First-principles data

PBEsol ΔSCF on r2SCAN+rVV10 geometries predicts that a Si atom (in C3H9Si; bonded to 3 C, and to O of the surface) of the adsorbed product of the step O-H* + SiMe3(NMe2) → O-SiMe3* + HNMe2 on OH-terminated Si(111) (one OH per surface Si atom) (areal coverage of 0.87 per square nanometer) (remark: not checked against measurements; an idealized termination; the product may have lower forms) has a Si 2p3/2 core-level shift relative to Si bonded to N and 3 C in gas-phase SiMe3(NMe2) of -0.60 eV. r2SCAN ΔSCF on r2SCAN+rVV10 geometries gives a Si atom (in C6H16NSi; bonded to 2 H and N, and to O of the surface) of reacted SiH3(NiPr2) (split into C6H16NSi (on O) and H (on Si)) on dehydrated amorphous SiO₂ surface exposing strained silicon atoms and bearing 1.4 free OH groups per square nanometer (areal coverage of 0.69 per square nanometer) (remark: not checked against measurements; one small patch, and a learned potential made the glass; the surface is metastable, as it has a lower form; other products may be lower) a Si 2p3/2 photoelectron binding-energy shift ΔE_b, taking Si bonded to 3 H and N in gaseous SiH₃(NiPr₂) as zero of 0.44 eV, an initial-state part of the Si 2p3/2 shift (relative to Si bonded to 3 H and N in gaseous SiH3(NiPr2)) of 1.21 eV and a final-state (screening) part of the Si 2p3/2 shift (relative to Si bonded to 3 H and N in gaseous SiH3(NiPr2)) of -0.77 eV.